{"compound": "(001) Sc8Ta surface", "space_group": "I4/mmm", "system": "film 6.7 angstroms in thickness", "method": "r2SCAN", "electron work function [eV]": 3.19}
{"compound": "Na2HgSe2", "space_group": "I4/mmm", "system": "lead-on-sodium substitution (Pb_Na), substituted fraction x = 1/10", "method": "TASK", "total magnetic moment per cell [μ_B]": 0.990, "maximum atom-resolved spin moment [μ_B]": 0.217}
{"compound": "strontium trisulfide (SrS3)", "space_group": "Aea2", "system": "(010) slab, film 8.1 angstroms in thickness", "method": "PBEsol", "surface energy per unit area [J m-2]": 0.29}
{"compound": "(100) Sr2GaNbO6 surface", "space_group": "I4/m", "system": "film 5.5 angstroms in thickness", "method": "N12", "remark": "doubtful: it includes the strain energy of another functional's geometry", "surface energy per unit area [J m-2]": 0.83}
{"compound": "(100) Cr8Co surface", "space_group": "I4/mmm", "system": "film 8.4 angstroms in thickness", "method": "r2SCAN", "remark": "doubtful", "net magnetization [Bohr magnetons per atom]": 1.12}
{"compound": "Pt3Si", "space_group": "C2/m", "system": "Ni substituting for Pt (site 1 of 3), 1 in 24", "method": "PBEsol", "average DOS within approximately ±0.4 eV of the Fermi level [states/eV per atom]": 0.352}
{"compound": "Ta3Ti2VC6", "space_group": "P-1", "system": "tungsten-on-tantalum substitution (W_Ta) (site 2 of 2), substituted fraction x = 1/6", "method": "AM05", "remark": "doubtful: it includes the strain energy of another functional's geometry", "substitution energy [eV]": 1.40}
{"compound": "(101) ordered NiGa0.8Al0.2 surface", "space_group": "P4/mmm", "system": "film 8.5 angstroms in thickness", "method": "HSE12s", "electron work function [eV]": 4.60}
{"compound": "wolframite indium orthotantalate", "system": "platinum-on-tantalum substitution (Pt_Ta), substituted fraction x = 1/4", "method": "HSEsol", "computed largest energy gap near the Fermi level [eV]": 2.395, "computed E_gap (HOMO-LUMO) [eV]": 1.284, "total magnetic moment per cell [μ_B]": 1, "maximum atom-resolved spin moment [μ_B]": 0.352}
{"compound": "Sn2AsTe", "space_group": "P-3m1", "system": "phosphorus-on-tellurium substitution (P_Te) (site 2 of 2), substituted fraction x = 1/9", "method": "PBEsol", "average DOS within approximately ±0.4 eV of the Fermi level [states/eV per atom]": 0.457}
{"compound": "SnSSe", "space_group": "R3m", "system": "neutral selenium monovacancy (V_Se) (site 1 of 2), 24-atom cell, chemical potentials of the pure elements", "method": "LDA", "defect formation energy [eV]": 1.24}
{"compound": "Al2S2Se", "space_group": "I41md", "system": "neutral S-on-Se antisite, 40-atom cell, from the pure elements", "method": "PBEsol", "defect formation energy [eV]": -0.31}
{"compound": "Y3Ag3Ga8", "space_group": "C2/m", "system": "lutetium-on-yttrium substitution (Lu_Y) (17-fold site), substituted fraction x = 1/6", "method": "r²SCAN+SOC", "average DOS within approximately ±0.4 eV of the Fermi level [states/eV per atom]": 0.263}
{"compound": "Sr6PtBi2", "space_group": "P-62m", "system": "hafnium-on-strontium substitution (Hf_Sr) (11-fold site), substituted fraction x = 1/18", "method": "rMS-RPBEl", "average DOS within approximately ±0.4 eV of the Fermi level [states/eV per atom]": 0.627}
{"compound": "(010) ordered PbS0.2Se0.4Te0.4 surface", "space_group": "I4mm", "system": "film 9.3 angstroms in thickness", "method": "r2SCAN", "ionisation energy [eV]": 4.62}
{"compound": "Mg7In", "space_group": "Fm-3m", "system": "neutral In vacancy, 64-atom cell, Mg-rich", "method": "r2SCAN", "remark": "doubtful", "defect formation energy [eV]": 0.96}
{"compound": "B11 TiAg", "space_group": "P4/nmm", "system": "nickel-on-silver substitution (Ni_Ag), Ni doping level: 25%", "method": "AM05", "average DOS within approximately ±0.4 eV of the Fermi level [states/eV per atom]": 0.641}
{"compound": "BaPdTe", "system": "(110) surface slab, thickness: approx. 11 Å, indexing: ordered cell, substitution: Ca for outermost Ba", "method": "HISS", "electron affinity χ [eV]": 3.17}
{"compound": "ordered Mg0.5Hg0.5Se", "space_group": "P1", "system": "neutral mercury monovacancy (V_Hg) (site 1 of 2), 32-atom cell, chemical potentials of the pure elements", "method": "PET-MAD-S 1.6+D3(BJ) (machine-learned potential)", "defect formation energy [eV]": 1.81}
{"compound": "ordered W0.2Mo0.8Se2", "space_group": "Cm", "system": "2D sheet, 2-layer-thick film", "method": "LDA", "remark": "doubtful", "electron affinity χ [eV]": 4.22}
{"compound": "(111) Cs2CeI6 surface", "space_group": "Fm-3m", "system": "film 20.3 angstroms in thickness", "method": "HSEsol", "computed electronic band gap [eV]": 1.86}
{"compound": "Ti2Ag", "space_group": "I4/mmm", "system": "Fe substituting for Ag, 1 in 9", "method": "r2SCAN", "length of lattice vector a [Å]": 2.940, "c-axis lattice parameter [Å]": 11.74, "average nearest-neighbor distance at the 12-coordinate dopant site [Å]": 2.878, "volumetric strain based on volume per atom [%]": -0.997}
{"compound": "ZrMoSi", "space_group": "Pnma", "method": "PBEsol", "volume per atom [Å3/atom]": 16.5}
{"compound": "Cu2ZnIn2Se4S", "space_group": "Cm", "method": "MACE-MPA-0 (machine-learned potential)", "bulk modulus K [GPa]": 55}
{"compound": "Ca2Au3Bi", "space_group": "P6/mmm", "system": "Mg substituting for Ca (next to 12 Au and 2 Ca), 1 in 12", "method": "PBEsol", "substitution energy [eV]": 1.52}
{"compound": "LaPtGa2", "system": "(001) surface slab, roughly 9 angstroms thick, using the ordered phase's crystallographic axes", "method": "r2SCAN", "electron work function [eV]": 3.97}
{"compound": "YInI6", "system": "neutral iodine monovacancy (V_I) in a sheet, periodic cell with 32 atoms", "method": "r²SCAN+D3(BJ)", "electron affinity χ [eV]": 4.75}
{"compound": "Mn6GeSi", "space_group": "P4/mmm", "system": "neutral Mn vacancy (next to 4 Ge and 8 Mn), 32-atom cell", "method": "r²SCAN+rVV10", "remark": "doubtful: the cells may be in different spin or electronic states, so their differences needn't come from the stated change", "average DOS within approximately ±0.4 eV of the Fermi level [states/eV per atom]": 0.769, "spin polarization near EF [%]": -25.05, "total magnetic moment per cell [μ_B]": 66.6, "maximum atom-resolved spin moment [μ_B]": 3.207}
{"compound": "(110) La2AsSe surface", "space_group": "P4/mmm", "system": "film 15.2 angstroms in thickness", "method": "HSE06", "electron work function [eV]": 2.58}
{"compound": "(0001) ZrCu3 surface", "space_group": "P63/mmc", "system": "film 8.4 angstroms in thickness", "method": "PBEsol", "electron work function [eV]": 4.33}
{"compound": "Co6BSiGe", "space_group": "P-6", "method": "LDA", "computed electronic band gap [eV]": 0.00}
{"compound": "Au4AlP10", "space_group": "R3m", "system": "neutral Al-on-Au antisite (4-fold site), 30-atom cell, from the pure elements", "method": "LDA", "remark": "doubtful: it includes the strain energy of another functional's geometry", "defect formation energy [eV]": 0.13}